First-principles data

## Ga2Al2P3Sb (No. 5), neutral antimony-on-aluminum antisite defect (Sb_Al), 32-atom supercell, elemental reference states
r²SCAN results
formation energy E_f: 2.85 eV

## ScPdAuAg(1 0 0) surface (No. 119), 8.0 Å slab
HSE06 results
vacuum work function: 4.09 eV

## Sr2Cu6As5(1 0 1) surface (No. 139), 8.2 Å slab
r²SCAN results
remark: doubtful: the cells may differ in a second way, such as a distortion that only some of them made, so their differences needn't come from the stated change
surface energy: 0.70 J/m2

## Mg3ZnC4N8 (No. 166)
GW (G0W0 from HSE06) results
calculated Eg: 5.22 eV

## NbMnFeAl(1 1 0) surface (No. 216), 10.4 Å slab
LDA results
vacuum work function: 4.82 eV

## MgCdS2 (No. 8)
PBEsol results
isotropic shear modulus μ (Hill approximation): 17.72 GPa
isotropic Young's modulus in the Voigt–Reuss–Hill (VRH) scheme: 48.38 GPa
Poisson's ratio from the Hill-averaged bulk and shear moduli: 0.365
polycrystalline P-wave velocity: 4.857 km s⁻¹
transverse acoustic velocity vT in polycrystalline form: 2.240 km s⁻¹
θD from elastic constants: 261.9 K

## Cd2Zn3S4Se (I-4m2)
r²SCAN results
remark: doubtful: it includes the strain energy of another functional's geometry
formation energy: -0.86 eV per atom

## Ag2InBSe4 (I-4), Ga substituting for In, 1 in 4
HSE06 results
lattice parameter along the a axis: 5.924 Å
unit-cell parameter c: 10.56 Å
average of the 4 shortest interatomic distances from the doping site: 2.449 Å
ΔV/V (per-atom volumes): -1.625 %

## Ti2Co3Ir2Pt (No. 12)
LDA (VWN) results
N(E) within ~0.4 eV of EF: 1.082 states/eV per atom

## Cd3Mg2ZnSe5Te (Cm)
r²SCAN results
formation energy: -0.93 eV per atom

## Zr2AuC (No. 194), neutral carbon vacancy defect (Vac_C), 32-atom supercell, elemental reference states
OFR2 results
remark: doubtful: it includes the strain energy of another functional's geometry
formation energy E_f: 2.55 eV

## La2CeSn3Bi6 (C2/m)
PBEsol+SOC results
remark: doubtful: it includes the strain energy of another functional's geometry
formation energy: -0.57 eV per atom

## Sr2PtPd3 (No. 166), gallium-for-platinum substitution (Ga_Pt), 1 of 4 replaced
r²SCAN results
lattice parameter along the a axis: 5.601 Å
unit-cell parameter c: 13.37 Å
average of the 6 shortest interatomic distances from the doping site: 2.662 Å
ΔV/V (per-atom volumes): 0.317 %

## RuNi(11-20) surface (No. 156), 5.2 Å slab
HSE06 results
remark: doubtful: it includes the strain energy of another functional's geometry
surface energy: 1.97 J/m2

## Pd8Cu2In(1 0 0) surface (No. 12), 19.8 Å slab
SOGGA results
vacuum work function: 4.82 eV

## Nb2W2Se7Te (No. 1)
r2SCAN+D3(BJ) results
N(E) within ~0.4 eV of EF: 0.446 states/eV per atom

## La3GeN, thin film exposing the (100) face, ~10 Å thick, indexed on the ordered crystal's axes, outermost La replaced by Gd
HSE12s results
maximum local spin moment: 6.924 μB

## Mg3Zn2Sn(1 1 0) surface (No. 123), 11.7 Å slab
r2SCAN+SOC results
N(E) within ~0.2 eV of EF: 0.364 states/eV per atom

## Ag4CuAl3 (P2/m), neutral Al vacancy (next to 8 Ag and 4 Al), 32-atom cell
LDA results
N(E) within ~0.4 eV of EF: 0.278 states/eV per atom

## PbMn2Cl6(11-20) surface (No. 162), 12.9 Å slab
PBEsol+DMFT results
long-time d-shell moment in the paramagnet (maximum over sites): 4.867 μB
largest equal-time local magnetic moment of any d shell: 4.880 μB

## EuHBr (P4/nmm), (100) surface, 4.1 Å film
HISS results
conduction band minimum below the vacuum level: 2.32 eV

## Hf5Mn4Ru (P4/mmm), (110) surface, 8.9 Å film
HSE06 results
remark: doubtful: it includes the strain energy of another functional's geometry
surface energy: 1.70 J/m2

## ZrBr2I2 (P-1)
r2SCAN+D3(BJ) results
lattice parameter along the a axis: 7.026 Å
unit-cell parameter b: 7.120 Å
unit-cell parameter c: 7.936 Å

## SrOs2O6(10-11) surface (No. 162), 3.4 Å slab
HSE06 results
calculated minimum direct band gap: 0.538 eV

## L12 VPt3(3 1 1) surface, 7.0 Å slab
PBEsol results
N(E) within ~0.2 eV of EF: 1.010 states/eV per atom
spin polarization near EF: 30.19 %
maximum local spin moment: 0.953 μB

## ZrMn2B2 (No. 139)
PBEsol+DMFT results
long-time d-shell moment in the paramagnet (maximum over sites): 1.175 μB
largest equal-time local magnetic moment of any d shell: 2.232 μB

## Y2Ir4GeSi3 (No. 115), neutral silicon self-interstitial (Si_i), supercell of 30 atoms
r²SCAN results
N(E) within ~0.4 eV of EF: 0.364 states/eV per atom

## LaBiAl2O6 (No. 146), neutral oxygen vacancy defect (Vac_O) (site 2 of 2), 40-atom supercell, elemental reference states
r²SCAN results
formation energy E_f: 5.33 eV

## Pd4CuSn (C2/m), (010) surface, 8.6 Å film
r2SCAN+SOC results
N(E) within ~0.2 eV of EF: 0.405 states/eV per atom

## Al2B3P4As (R3m), (11-20) surface, 6.9 Å film
r²SCAN results
calculated minimum direct band gap: 1.132 eV

## Sr2PdAg(1 1 0) surface (No. 225), 5.3 Å slab
PBEsol results
surface energy: 0.52 J/m2

## silicon diselenide (No. 14), bismuth-for-silicon substitution (Bi_Si) (site 1 of 2), 1 of 8 replaced
r2SCAN+D3(BJ) results
lattice parameter along the a axis: 6.382 Å
unit-cell parameter b: 16.95 Å
unit-cell parameter c: 6.196 Å
average of the 4 shortest interatomic distances from the doping site: 2.768 Å
ΔV/V (per-atom volumes): 1.980 %